Computed values

* amorphous-phase InGaZnO4, O atom (bonded to 2 In and 1 Ga; 2.81 Å from the defect) at an O vacancy holding one H (charge +1; as H on metal; the missing O was bonded to 3 In and 1 Ga; nearest metals In at 1.9 Å, In at 2.1 Å, Ga at 2.4 Å, In at 2.4 Å and Ga at 3.3 Å): r2SCAN (remark: such values missed their lab check; a learned potential made the glass; includes a lasting rearrangement of the glass) ¹⁷O quadrupolar coupling constant C_Q 5.17 MHz, EFG asymmetry parameter η 0.68
* amorphous SiO2 with 4.1 Si-CH3 groups/nm², C atom (bonded to 3 H and C; C-C 1.50 Å) of intact adsorbed AlMe2(OiPr), surface coverage 0.69 nm⁻²: r2SCAN on r2SCAN+rVV10 geometries (remark: one small patch, and a learned potential made the glass) Q_Bader of C (ground state) -0.01 e, final-state partial charge on C from Bader analysis, including the charge of the core hole -1.15 e, increase in the adsorbate's Bader electron population with the core hole (an overestimate of the charge transfer) 0.09